Calculated properties

Task: estimate the PBEsol ΔSCF on r²SCAN+rVV10 geometries result for a surface Ru atom (bonded to 9 Ru, and to F of the adsorbate; level with the adsorbate-free surface's top heavy atom) beside intact adsorbed CH3F on bare Ru(0001) (coverage 0.99 per nm²) (remark: its lab check passed, but had no case like this).
Answer: Ru 3d5/2 core-level binding energy (CLBE, Fermi-level reference, aligned to one measured peak) 279.76 eV and E_B(Ru 3d5/2) − E_B(substrate Ru 3d5/2) -0.23 eV